DFT results

Ta/1T-PtSe2 monolayer with one upper-face Se monovacancy (one Ta atom, no substrate) | HSE06+rVV10 on r2SCAN+rVV10 geometries (remark: not checked against measurements; may not be converged; from below, a trap on the path costs more to leave; assumes that the spin changes freely) | barrier to pass through the sheet from where it lands (from above): 3.59 eV | barrier to pass through the sheet from where it lands (from below): 0.17 eV
Li adatom on free-standing graphene with a tetravacancy (one C and its three nearest neighbours removed) | HSE06+rVV10 on r2SCAN+rVV10 geometries (remark: not checked against measurements; leaving the opening costs more) | barrier to pass through the sheet from where it lands: 0.10 eV